crystal & space group & functional & Re ε$_r$ at 633 nm wavelength & ε″(633 nm) \\
\hline
Ca$_2$Mg$_6$Ge$_3$ & P$\bar{6}$2m & r²SCAN & 11 & 18 \\
MoNi$_6$Sb & Pmm2 & r²SCAN & -3.5 & 36 \\
MnCoGa$_2$ & P4/mmm & r²SCAN & 5.8 & 24 \\
Nb$_2$VMo$_3$ & P4/mmm & r²SCAN & -1.2 & 24 \\
Y$_2$ZrIr$_3$ & P$\bar{3}$m1 & r²SCAN & -3.7 & 12 \\
Mg$_3$CoAl$_3$Ge$_2$ & P$\bar{6}$2m & r²SCAN & 16 & 29 \\
Ni$_2$ZrIn & Pmma & r²SCAN & -4.3 & 22 \\
Ba6SrMg5 & Immm & r²SCAN & -3.8 & 8.7 \\